DFT results

Q: What does HSE06 give for an O vacancy (charge +1; the missing O was bonded to 1 In, 1 Ga and 2 Zn; nearest metals Ga at 1.7 Å, In at 2.4 Å, Zn at 2.4 Å, Zn at 2.9 Å and Zn at 3.4 Å) in amorphous InGaZnO4 generated with a cooling rate of 270 K/ps (remark: not checked against measurements; a learned potential made the glass; the structure isn't a minimum in HSE06)?
A: The excess energy over the mean of the next higher and next lower charge states (positive means never the ground state) is 1.30 eV.